Computed values

GGA-PBEsol predicts that the (100) surface of CoFe in Cmmm (7.0 Å film) has a surface energy γ of 2.90 J m-2.
PET-OMAD-S (machine-learned potential) gives the (111) surface of L12 YIn$_{3}$ (7.9 Å thin film) a surface energy γ of 0.80 J m-2.
r²SCAN predicts that the (0001) surface of low quartz (silica) (7.3 Å thin film) has a surface energy γ of 2.59 J m-2. In the lab, SiO2 (quartz, P3121) shows a mean surface energy of 0.78 J/m² (powder).
MACE-MPA-0+D3(BJ) (machine-learned potential) predicts that the (010) surface of silver(III) oxide in Fdd2 (6.4 Å thin film) has a surface energy γ of 1.07 J m-2.
r²SCAN gives the (010) surface of Nb$_{2}$AsP in Imm2 (5.1 Å thin film) a surface energy γ of 2.66 J m-2.
MACE-MPA-0 (machine-learned potential) gives the (010) surface of TiSiO4 in Cmmm (6.4 Å film) a surface energy γ of 0.57 J m-2.
optB88-vdW predicts that the (11$\bar{2}$0) surface of wurtzite magnesium selenide in P6$_{3}$mc (6.3 Å thin film) (remark: doubtful: it includes the strain energy of another functional's geometry) has a surface energy γ of 0.62 J m-2.
vdW-DF gives the (100) surface of MgSiO3 in C2/m (18.5 Å film) (remark: doubtful: it includes the strain energy of another functional's geometry) a surface energy γ of 0.41 J m-2.
GGA-PBE gives the (111) surface of Cu3Au-type MnNi$_{3}$ (8.2 Å thin film) a surface energy γ of 2.00 J m-2.
GGA-PBE predicts that the (001) surface of B19 TiPt (9.6 Å thin film) (remark: doubtful: it includes the strain energy of another functional's geometry) has a surface energy γ of 1.92 J m-2.
AM05 predicts that the (11$\bar{2}$0) surface of tantalum niobium nitride (TaNbN) in P3m1 (7.7 Å thin film) (remark: doubtful: it includes the strain energy of another functional's geometry) has a surface energy γ of 3.09 J m-2.
GGA-PBEsol gives the (010) surface of strontium phosphide (Sr$_{3}$P$_{4}$) in Fdd2 (12.9 Å thin film) a surface energy γ of 0.60 J m-2.
PET-OMat-S (machine-learned potential) gives the (110) surface of strontium hexaboride in Pm$\bar{3}$m (14.7 Å thin film) a surface energy γ of 2.65 J m-2.
PET-MAD-S 1.6 (machine-learned potential) predicts that the (100) surface of tin antimonide in P4/mmm (9.3 Å thin film) has a surface energy γ of 0.38 J m-2.
GGA-PBE gives the (11-20) surface of In4As3Sb in P3m1 (8.9 Å film) a surface energy γ of 0.32 J m-2.
GGA-PBEsol predicts that the (001) surface of Na2Be2O3 in P21/c (12.3 Å film) has a surface energy γ of 0.85 J m-2.
GGA-PBE gives the (010) surface of CoNiSi2 in Pmc21 (11.6 Å film) a surface energy γ of 2.91 J m-2.
DFT-LDA predicts that the (11$\bar{2}$0) surface of Al$_{2}$GaP$_{2}$As in P3m1 (5.9 Å thin film) (remark: doubtful: it includes the strain energy of another functional's geometry) has a surface energy γ of 1.05 J m-2.
GGA-PBEsol gives the (11$\bar{2}$0) surface of MgCdSSe in R3m (8.3 Å thin film) a surface energy γ of 0.46 J m-2.
MACE-MPA-0 (machine-learned potential) gives the (010) surface of In$_{2}$AlPAs$_{2}$ in Imm2 (6.2 Å thin film) a surface energy γ of 0.49 J m-2.
r²SCAN gives the (0001) surface of CrSi2-type tantalum digermanide (4.5 Å thin film) (remark: doubtful: it includes the strain energy of another functional's geometry) a surface energy γ of 1.71 J m-2.
GGA-PBEsol gives the (100) surface of thorium gallium silicide (ThGaSi) in I$\bar{4}$m2 (8.3 Å thin film) a surface energy γ of 1.37 J m-2.
r2SCAN+rVV10 predicts that the (110) surface of B2 BeNi (3.7 Å thin film) has a surface energy γ of 2.83 J m-2.
GGA-PBE gives the (010) surface of intermetallic NiCu$_{5}$ in C2/m (7.5 Å thin film) (remark: doubtful: it includes the strain energy of another functional's geometry) a surface energy γ of 1.61 J m-2.
GGA-PBEsol gives the (100) surface of scandium aluminum nitride (Sc$_{4}$AlN$_{5}$) in C2/m (13.5 Å thin film) a surface energy γ of 3.61 J m-2.
GGA-PBEsol predicts that the (10$\bar{1}$0) surface of hexagonal InGaO$_{3}$ (5.8 Å thin film) has a surface energy γ of 0.90 J m-2.
GGA-PBE gives the (110) surface of intermetallic FeCu in P4/mmm (8.7 Å thin film) a surface energy γ of 2.07 J m-2.
MACE-MPA-0 (machine-learned potential) predicts that the (100) surface of Al$_{3}$As$_{2}$Sb in Imm2 (4.1 Å thin film) has a surface energy γ of 0.53 J m-2.
GGA-PBEsol gives the (001) surface of titanium nitride (4.2 Å thin film) a surface energy γ of 1.60 J m-2.
CHGNet 0.3.0 (machine-learned potential) gives the (110) surface of intermetallic LiBi in P4/mmm (4.7 Å thin film) a surface energy γ of 0.08 J m-2.
MACE-MPA-0 (machine-learned potential) gives the (11$\bar{2}$0) surface of strontium cerate in P3m1 (3.9 Å thin film) a surface energy γ of 0.70 J m-2.
PET-OMAD-S (machine-learned potential) gives the (100) surface of gallium aluminum antimonide (Ga$_{3}$Al$_{2}$Sb$_{5}$) in Imm2 (8.7 Å thin film) a surface energy γ of 0.55 J m-2.